DFT results

a dielectric-dependent hybrid with spin–orbit coupling gives the interface of β-Al1.25In0.25Ga0.5O3 with β-(AlxGa1−x)2O3 (x = 0.75), pseudomorphic on β-Al0.5Ga1.5O3(010) a conduction band discontinuity ΔEc (positive if higher in the second layer) of 0.757 eV, a calculated band gap of the first layer of 6.02 eV and a calculated band gap of the second layer of 6.78 eV. r2SCAN+rVV10 with HSE06 band edges gives the LiBr(100) (Fm-3m)/BaTe(100) (Fm-3m) heterojunction a valence band discontinuity ΔEv (positive if higher in the film) of -1.92 eV and a conduction band discontinuity ΔEc (positive if higher in the film) of 2.17 eV. r2SCAN+rVV10 with HSE06 band edges gives the CdCl2(0001) (R-3m)/GaN(111)A (F-43m) heterojunction a valence band discontinuity ΔEv (positive if higher in the film) of -1.94 eV and a conduction band discontinuity ΔEc (positive if higher in the film) of -0.0814 eV. r2SCAN+rVV10 with HSE06 band edges gives a WTe2/HfS2 heterobilayer (remark: unreliable, as it has next to no gap; this method failed a lab check: barrier for holes) a valence band discontinuity ΔEv (positive if higher in the bottom layer) of -2.02 eV.